First-principles data

Calculations on double perovskite La2NiTiO6 with r²SCAN+U yield a high-frequency edge of the phonon DOS of 710 cm⁻¹, a centroid of the phonon DOS of 317 cm⁻¹, a θD (from mean phonon frequency) of 608 K, a widest phononic band gap of 75 cm⁻¹, a ZPE of 58.9 meV per atom and a specific isochoric heat capacity cv at T = 298 K of 0.418 J/(g K).
Calculations on Ge2 In6 O9 Pt1 [Fm-3m, #225] with r²SCAN yield a high-frequency edge of the phonon DOS of 784 cm⁻¹, a centroid of the phonon DOS of 299 cm⁻¹, a θD (from mean phonon frequency) of 574 K, a widest phononic band gap of 211 cm⁻¹, a ZPE of 55.7 meV per atom and a specific isochoric heat capacity cv at T = 298 K of 0.313 J/(g K).
Calculations on 6H-BaFeO3 [P63/mmc] with r²SCAN+U (remark: has imaginary modes; may be too low, without LO-TO splitting) yield a high-frequency edge of the phonon DOS of 601 cm⁻¹.
With r²SCAN+U, we obtain for Pb8MnSi6O21 [R-3c] a high-frequency edge of the phonon DOS of 993 cm⁻¹, a zone-center wavenumber νLO of the highest longitudinal mode of 992 cm⁻¹, a centroid of the phonon DOS of 382 cm⁻¹, a θD (from mean phonon frequency) of 734 K, a widest phononic band gap of 147 cm⁻¹ and a ZPE of 71.1 meV per atom.
With r²SCAN, we obtain for Mn1 Sn2 [I4/mcm, #140] a high-frequency edge of the phonon DOS of 224 cm⁻¹, a centroid of the phonon DOS of 116 cm⁻¹, a θD (from mean phonon frequency) of 223 K, a widest phononic band gap of 0 cm⁻¹, a ZPE of 21.6 meV per atom and a specific isochoric heat capacity cv at T = 298 K of 0.248 J/(g K).
With r²SCAN+rVV10, we obtain for H2 Rb2 Te1 [C2/c, #15] (remark: has imaginary modes) a high-frequency edge of the phonon DOS of 4256 cm⁻¹.
With r²SCAN, we obtain for Ge1 In7 O8 Rh1 [F-43m, #216] a high-frequency edge of the phonon DOS of 712 cm⁻¹, a centroid of the phonon DOS of 279 cm⁻¹, a θD (from mean phonon frequency) of 535 K, a widest phononic band gap of 159 cm⁻¹, a ZPE of 51.9 meV per atom and a specific isochoric heat capacity cv at T = 298 K of 0.320 J/(g K).
Calculations on MnSiO3 [P21/c] with r²SCAN+U yield a high-frequency edge of the phonon DOS of 1103 cm⁻¹, a centroid of the phonon DOS of 452 cm⁻¹, a θD (from mean phonon frequency) of 867 K, a widest phononic band gap of 126 cm⁻¹, a ZPE of 84.1 meV per atom and a specific isochoric heat capacity cv at T = 298 K of 0.649 J/(g K).